ordered Si$_{2.5}$Sn$_{1.5}$C (Cm), under uniaxial strain of +1% in the [010] direction by r2SCAN (remark: doubtful: the k-mesh, or the interpolation on it, may be too coarse) -> shortest bond length from Si to its first coordination sphere 1.800 Å, maximum first-shell bond length around silicon 2.747 Å, average strain perpendicular to the loading direction -0.354 %